We ran r²SCAN on a (100) slab of orthorhombic Hg(OH)F (mercury(II) hydroxide fluoride) (P2₁2₁2₁) (H termination above O, F and 2 Hg, from the bulk band edges) and found that its CBM depth below vacuum is 5.21 eV.
We ran HSE06 on a (100) slab of monoclinic CaTe₂O₅ (P2₁/c) (O termination above Te, from the bulk band edges) and found that its CBM depth below vacuum is 2.89 eV.
When the (311) surface of Sr2CoNbO6 (Fm-3m) (ending in half a plane of Nb over SrO3, from the bulk band edges) is calculated with r2SCAN+U, the CBM depth below vacuum is 3.36 eV.
We ran HSE06 on a (001) slab of monoclinic Ag₂Al₂Te₃S (C2) (Ag termination above Te, from the bulk band edges) and found that its CBM depth below vacuum is 3.53 eV.
We ran HSE06 on a (201) slab of monoclinic SrBi₂O₄ (C2/m) (Bi termination above O, from the bulk band edges) and found that its CBM depth below vacuum is 1.45 eV.
When a (10-10) slab of trigonal SrZnNiF₆ (P-31c) (Zn (out of ZnNi) termination above a half layer of F, a half layer of F, Ni (out of ZnNi) and Sr₂F₄, from the bulk band edges) is calculated with HSE06, the CBM depth below vacuum is 1.66 eV.
When a (120) slab of orthorhombic ZnAlON (Pca2₁) (Zn₀.₅O₀.₅ (out of ZnAlON) termination above Zn₀.₅AlO₀.₅N (out of ZnAlON) and ZnAlON, from the bulk band edges) is calculated with HSE06, the CBM depth below vacuum is 3.11 eV.
We ran HSE06 on a (111) slab of triclinic C₂₄H₃₂CuN₄O₆ (P-1) (H termination above a half layer of H, C (out of CH), C (out of CH), H, a half layer of C, C, H, H (out of CH), H (out of CH), C, CO, a half layer of H and C₂H₃ON, from the bulk band edges) and found that its CBM depth below vacuum is 2.44 eV.
When the (001) surface of AgZn2InTe4 (I-42m) (ending in half a plane of Zn over 2 Te, from the bulk band edges) is calculated with r2SCAN+rVV10, the CBM depth below vacuum is 4.00 eV.
We ran r2SCAN+rVV10 on a (001) slab of tetragonal Ga₄SnSb₂Se (I-42m) (a half layer of Sb termination above 2 Ga, from the bulk band edges) and found that its CBM depth below vacuum is 4.42 eV.
When the (10-14) surface of SrMn(SO4)2 (R-3) (ending in O over O and O, from the bulk band edges) is calculated with HSE06, the CBM depth below vacuum is 1.38 eV.
When a (0001) slab of LiNbO3-type zinc metastannate (R3c) (a half layer of Sn termination above Zn, from the bulk band edges) is calculated with HSE06, the CBM depth below vacuum is 4.27 eV.